Simulation summary

Q: What does HSE06 + Boltzmann transport with a constant mean free path give for LaPdIn₂ in No. 63 (r2SCAN structure, axes a < c < b) (remark: the same calculation in r2SCAN missed its lab check; a component's sign depends on the scattering that is assumed)?
A: The ordinary R_H (B ∥ a, B → 0, 295 K) is 1.96 ×10⁻¹⁰ m³/C, the ordinary Hall effect (OHE) coefficient in a weak b-axis magnetic field at 295 K (negative for electrons) is 3.74 ×10⁻¹⁰ m³/C, the low-field ordinary Hall coeff. (295 K, B ∥ c, n-type negative) is 0.005 ×10⁻¹⁰ m³/C and the directional mean of the ordinary Hall coefficient for ω_cτ ≪ 1 at 295 K (R_H < 0 for electrons) is 1.90 ×10⁻¹⁰ m³/C.

Q: What does rev-vdW-DF2 give for the band of the bend of CH bonded to two C (the 4th highest in wavenumber of 6 such; 2 modes per cell) at the reacting site after the step O-H* + SiPh(OMe)3 → O-SiPh(OMe)2* + MeOH on amorphous SiO₂ with 4.1 OH/nm² (1.5 nm² cell) (remark: not checked against measurements; one small patch, and a learned potential made the glass; the product may have lower forms)?
A: The IR intensity per cell from the dynamic dipole normal to the surface is 5.0 km/mol.

Task: estimate the transition-state theory on optB88-vdW//r2SCAN+rVV10 result for the reaction Hf(NMe2)4 → C8H23HfN4* + H* (by C-H scission; Hf(NMe2)4 = tetrakis(dimethylamido)hafnium) at a full inhibitor layer of benzenethiol (bound by PhSH → C6H5S* + ½ H2; 5.4 per nm²), less one molecule per cell, on bare Cu(111) slab (1.48 nm² cell, gas at 10 Pa) (remark: not checked against measurements; a higher saddle may lie on the way; a surface atom is drawn up, over an unknown barrier; an unconfirmed saddle; the inhibitors move aside, over an unknown barrier; with estimated vibrations).
Answer: log10[k(250 °C)/s⁻¹] for the adsorbed precursor state reacting -16.6

Task: estimate the r2SCAN+rVV10 result for a 5-layer stack of BN in Ab Bc Cb Bc Cb stacking (sites lettered from the bottom, anions in capitals) (remark: not checked against measurements).
Answer: valence band maximum at the K point with respect to the top-surface vacuum level -5.973 eV, share of the VBM partial charge density in layer 1 from the bottom 100 %, share of the VBM partial charge density in layer 2 from the bottom 0.00 %, share of the VBM partial charge density in layer 3 from the bottom 0.00 %, share of the VBM partial charge density in layer 4 from the bottom 0.00 % and share of the VBM partial charge density in layer 5 from the bottom 0.00 %

Task: estimate the RPBE-D3//r2SCAN+rVV10 result for HCOOH/hydroxylated bixbyite Y₂O₃(111), bridging OH density 3.1 nm⁻² (coverage 0.52 per nm², reacted: split into CHO2 (on Y) and H (on O), 1 O-H bond opened) (remark: not checked against measurements; other products may be lower).
Answer: energy change on reactive adsorption of the gas-phase molecule (negative if exothermic) -2.27 eV

Q: What does ωB97M-V//ωB97X-D3(BJ) give for gaseous TeO3 (name: tellurium trioxide)?
A: The O 2p AO contribution to the excess-electron MO (optimized anion) is 70 %, the Te 5s AO contribution to the excess-electron MO (optimized anion) is 12 %, the Te 5p AO contribution to the excess-electron MO (optimized anion) is 12 %, the proportion of the added electron's orbital lying outside the occupied shells of the free atoms at the optimized anion geometry is 6 % and the excess-electron orbital RMS radius (optimised anion) is 1.8 Å.

Task: estimate the r2SCAN+rVV10 result for a wurtzite-phase Al₀.₆₇Sc₀.₃₃N(0001) layer between two iridium (111) contacts held at the same potential (8 cation planes thick, ordered alloy with zigzag chains of the rarer cation, fcc Ir strained to fit the film, abrupt single-domain model, at the interface that the polarization points away from) (remark: not checked against measurements).
Answer: 2D density of Al(film)···Ir(electrode) close contacts 14.5 per nm², shortest distance from a film aluminum atom to an electrode iridium atom 2.83 Å and average contact length d_avg from aluminum in the film to iridium in the electrode 2.97 Å

Task: estimate the rev-vdW-DF2 result for the reaction W(N(CH3)2)2* → W(CH3NCH2)(N(CH3)2)* + H* on Si-terminated tetragonal WSi2(112) (remark: this method puts whole depositions too far uphill).
Answer: reaction energy with each species adsorbed separately -0.29 eV

Task: estimate the DFT (LDA) result for Zr-alloyed polar Pca2₁ HfO₂ with Zr on 75% of cation sites (stress-free, one quasi-random Zr24Hf8O64 cell, single domain, axis 1 the long one and 3 along the polarization as counted from fluorite) (remark: not checked against measurements).
Answer: elastic stiffness coefficient c11 (Voigt notation) 412 GPa, elastic stiffness coefficient c22 (Voigt notation) 401 GPa, elastic stiffness coefficient c33 (Voigt notation) 381 GPa, elastic stiffness coefficient c23 (Voigt notation) 135 GPa, elastic stiffness coefficient c13 (Voigt notation) 131 GPa and elastic stiffness coefficient c12 (Voigt notation) 169 GPa

In the lab, NbC (Fm-3m) shows a = 4.44 Å (NaCl type).
Q: What does DFT-PBEsol give for rock-salt NbC?
A: The lattice parameter a is 4.450 Å.

Task: estimate the rev-vdW-DF2 result for SiH₂Cl on a NiSi(010) surface terminated by both Ni and Si atoms (indexed with b < a < c) (remark: some starts fell apart, so it may be short-lived).
Answer: shortest bond from adsorbate Si to surface Si 2.37 Å, shortest Si–Ni bond length between adsorbate and surface 2.54 Å, shortest H–Ni bond length between adsorbate and surface 1.63 Å, largest Si-H bond length inside the adsorbate 1.61 Å and Si-Cl bond length of the adsorbed species 2.11 Å

Q: What does RPBE//rev-vdW-DF2 give for the surface reaction CH₂NH* → CH₂* + NH* on the N termination of ε-phase TaN(101̄1) (remark: not checked against measurements)?
A: The reaction energy with each species adsorbed separately is -0.76 eV.

Q: What does DFT-PBEsol give for a single Mo adatom on one layer of pseudomorphic Rh on Ru(0001) (remark: not checked against measurements; the added element's arrangement is assumed)?
A: The lowest hopping diffusion barrier is 0.532 eV.

Task: estimate the DFT-r2SCAN result for H on As's site in cubic BAs in F-43m (charge -1, 1 unpaired electron, H relaxed off the site).
Answer: d(H–B) for the nearest B atom among the neighbours of H and of its original site 1.19 Å, H–B bond-stretching force constant (closest B atom among the neighbours of H and of its original site) 21.3 eV/Å², d(H–As) for the nearest As atom among the neighbours of H and of its original site 2.67 Å, H–As bond-stretching force constant (closest As atom among the neighbours of H and of its original site) 1.1 eV/Å², length of each of the 2nd through 3rd shortest H–B contacts, counting neighbors of H and of its unrelaxed position 2.68 Å and longitudinal force constant between H and each of the 2nd to 3rd nearest B atoms neighboring it or its starting site 0.1 eV/Å²

Task: estimate the HSE06 ΔSCF on r2SCAN+rVV10 geometries result for a surface O atom (bonded to H and 3 Zn; level with the surface's top heavy atom; one of 6 alike) of hydroxylated wurtzite ZnO(0001), with 5.6 bridging OH per nm² (remark: the slab has an unscreened polarization field; the slab's own field lowers the top's lines by roughly 0.2 eV against the substrate's).
Answer: O 1s chemical shift referenced to the substrate's own O 1s line 1.47 eV

Task: estimate the r2SCAN+rVV10 result for BCl3 adsorbed on Si(110), with one H on each top Si atom (coverage 0.80 per nm², intact).
Answer: adsorbate net charge from Bader analysis -0.01 e and vacuum level shift ΔE_vac due to adsorption 0.02 eV

Q: What does rev-vdW-DF2//r2SCAN+rVV10 give for the reaction SiH3(g) + H* → SiH4(g) (abstraction by a radical) at a surface Ge atom on Ge(111)-H surface (1.25 nm² cell) (remark: not checked against measurements; its electronic state is in doubt)?
A: The reaction energy to the adsorbed product state, referenced to the separated reactants, before desorption is -1.10 eV and the E_des of the gaseous product is 0.15 eV.

Task: estimate the r2SCAN+rVV10 result for the anatase polymorph of TiO₂ with 1 Ba and 2 Ta incorporated substitutionally at Ti sites for every 8 formula units (lowest arrangement found, stress-free, space group P2) (remark: not checked against measurements).
Answer: effective number of neighbours coordinating tantalum 5.9, maximum Ta displacement from the ideal position 0.34 Å, average Ba bond length 2.598 Å, shortest nearest-neighbour bond length at Ba sites 2.558 Å, effective number of neighbours coordinating barium 6 and maximum Ba displacement from the ideal position 0.10 Å

Task: estimate the r2SCAN on HSE06 geometries result for a defect pair of N incorporated on the O sublattice and a Zn-on-Ga antisite defect (NO–ZnGa) in InGaZnO₄ in No. 10 (Ga and Zn ordered in rows, charge +1, spin 1/2, on the O site with 2 Ga and 2 Zn at a mean 1.99 Å, about Cs symmetry, nucleus: In with 5 O at 2.10 to 2.17 Å, 4.1 Å from the atom with the most spin, mean of 2 alike) (remark: this charge is never the stable one; the isotropic part lacks core polarization).
Answer: ¹¹⁵In isotropic hyperfine constant -6.45 MHz and ¹¹⁵In anisotropic HF coupling A_aniso (A∥ = A_iso + 2A_aniso) 0.68 MHz

Q: What does CCSD(T)//ωB97X-D3(BJ) give for the gas-phase dissociative ionization e⁻ + HfCl(OMe) → HfCl + OCH3⁺ (rearranged) + 2 e⁻ (remark: not checked against measurements; the spin-orbit correction may lower a closed shell slightly too much)?
A: The reaction threshold energy from thermochemistry at 0 K is 12.59 eV.

Task: estimate the scalar-relativistic LDA result for an isolated pair of neutral P and Au atoms (lowest electronic state found, head-on collision, by centre-of-mass energy) (remark: not checked against measurements).
Answer: closest-approach distance at 1 eV 1.673 Å, closest-approach distance at 3 eV 1.613 Å, closest-approach distance at 10 eV 1.478 Å, closest-approach distance at 30 eV 1.290 Å, closest-approach distance at 100 eV 1.049 Å and closest-approach distance at 300 eV 0.825 Å

Q: What does r2SCAN+rVV10 give for polar orthorhombic (Pca21) Hf0.5Zr0.5O2 ((001) film at +3% biaxial strain, one quasi-random Hf16Zr16O64 cell, single domain, axis 1 the long one and 3 along the polarization as counted from fluorite) (remark: not checked against measurements)?
A: The elastic stiffness coefficient c11 (Voigt notation) is 166 GPa, the elastic stiffness coefficient c22 (Voigt notation) is 353 GPa, the elastic stiffness coefficient c33 (Voigt notation) is 338 GPa, the elastic stiffness coefficient c23 (Voigt notation) is 99 GPa, the elastic stiffness coefficient c13 (Voigt notation) is 42 GPa and the elastic stiffness coefficient c12 (Voigt notation) is 30 GPa.

Q: What does DD-r2SCAN give for the Ru interstitial (Ruᵢ) in α-Al₂O₃ in No. 167 (net spin 1 μB at charge -1 and 0 μB at charge -2) (remark: one charge is never the lowest (negative U); such barriers missed their lab check, and real ones can be far lower)?
A: The classical electron-capture energy barrier from the crossing of the configuration-coordinate curves, initial charge -1 is 0.07 eV and the Marcus activation energy for electron capture by the defect in charge state -1 is 0.05 eV.

Q: What does DFT-PBEsol give for ZrO₂ (polar orthorhombic Pca2₁) doped with La on 12.5% of the cation sublattice and charge-balanced by vacancies on 3.12% of O sites ((001) film at +2% biaxial strain, one quasi-random Zr28La4O62 cell, single domain, axis 1 the long one and 3 along the polarization as counted from fluorite) (remark: not checked against measurements; the polar phase is strongly distorted)?
A: The elastic stiffness coefficient c11 (Voigt notation) is 190 GPa, the elastic stiffness coefficient c22 (Voigt notation) is 306 GPa, the elastic stiffness coefficient c33 (Voigt notation) is 308 GPa, the elastic stiffness coefficient c23 (Voigt notation) is 105 GPa, the elastic stiffness coefficient c13 (Voigt notation) is 57 GPa and the elastic stiffness coefficient c12 (Voigt notation) is 48 GPa.

Task: estimate the DFT-r2SCAN result for an O vacancy near the interface of amorphous HfO2 on amorphous InGaZn4O7 (5.5 Å into the amorphous InGaZn4O7 from interface 1, at a site bonded to 1 In + 3 Zn, Fermi level at the VBM of amorphous InGaZn4O7, against O2 molecules) (remark: one site in one model; a nearby site is lower; a lower state of another sort isn't counted; not converged with the cell's size; a lower structure may be missing; not checked against measurements).
Answer: E_f (q = +2) 0.92 eV

Q: What does transition-state theory on ωB97M-V//r2SCAN+rVV10 give for the etch step (*Ge)2(*GeH)SiF + HF(g) → (*Ge)2SiF2 + *GeH2 (HF breaking the Si-Ge dimer bond) on Si₀.₅Ge₀.₅(100) (2×1) reconstruction with one H on each atom of the dimers (at a site where one Si atom starts bonded to F at 1.61, Ge at 2.38, Ge at 2.39, Ge at 2.45 Å, 1.22 nm² cell) (remark: r2SCAN+rVV10 missed its lab check on barriers; one random arrangement of the alloy)?
A: The base-10 logarithm of the forward rate per unoccupied site in s⁻¹, from the gas at 1 Torr, 25 °C is -15.8, the base-10 logarithm of the forward rate per unoccupied site in s⁻¹, from the gas at 1 Torr, 250 °C is -7.7, the base-10 logarithm of the forward rate per unoccupied site in s⁻¹, from the gas at 1 Torr, 600 °C is -3.2, the log10 of the rate constant (s⁻¹) from the adsorbed state at 25 °C is -10.9, the log10 of the rate constant (s⁻¹) from the adsorbed state at 250 °C is -1.0 and the log10 of the rate constant (s⁻¹) from the adsorbed state at 600 °C is 4.3.

Q: What does PBE0-D3(BJ)//ωB97X-D3(BJ) give for the gas-phase dissociative electron attachment e⁻ + GeMe2I2 → GeMeI2 + CH3⁻ (remark: not checked against measurements)?
A: The reaction threshold energy from thermochemistry at 0 K is 3.16 eV.

Task: estimate the DFT-r2SCAN result for an isolated [100] nanowire with a diameter of 0.57 nm, made of RuSi in No. 221 (6 atoms per repeat, as Ru3Si3, 300 K, current along the wire) (remark: not checked against measurements).
Answer: ballistic conductance at E − E_F = -0.2 eV 2.22 G₀, ballistic conductance at E − E_F = -0.1 eV 2.04 G₀, ballistic conductance at E − E_F = +0.1 eV 2.98 G₀ and ballistic conductance at E − E_F = +0.2 eV 3.03 G₀

Task: estimate the RPBE//rev-vdW-DF2 result for CH3NCH adsorbed on Mo(111) (remark: the same calculation in rev-vdW-DF2 missed its lab check).
Answer: formation energy (gas-phase references: CH₄, NH₃, H₂) 2.51 eV

Q: What does r2SCAN-D4//ωB97X-D3(BJ) give for the gas-phase dissociative ionization e⁻ + Al(vinyl)Cl → Al(vinyl)⁺ + Cl + 2 e⁻ (remark: not checked against measurements)?
A: The reaction threshold energy from thermochemistry at 0 K is 11.50 eV.

Task: estimate the ωB97M-V/SMD//B3LYP-D4 with no outer waters result for the aqueous species Sb(OH)₄⁻ (seesaw, singlet).
Answer: highest occupied MO energy -8.727 eV, E(LUMO) (may correspond to a diffuse state) 1.057 eV, ΔE_solv (continuum model) -292.5 kJ/mol and dipole moment relative to the centre of mass 5.67 D

Task: estimate the ωB97M-V//ωB97X-D3(BJ) result for the gas-phase ion-pair formation e⁻ + Zr(OiPr)2 → Zr(OiPr)⁺ + OiPr⁻ + e⁻ (remark: not checked against measurements; a ground state's spin is unsure; spin-contaminated).
Answer: reaction threshold energy from thermochemistry at 0 K 9.11 eV